r²SCAN gives the (110) twin boundary in monoclinic HfO$_{2}$ with Si substituted on a Hf site (substituting for Hf 1.8 Å from the boundary plane, charge state 0, 1 solute per 1.15 nm²) (remark: not checked against measurements) a segregation energy E$_{seg}$ (zero: solute substituting in bulk HfO$_{2}$, negative: bound) of -0.38 eV.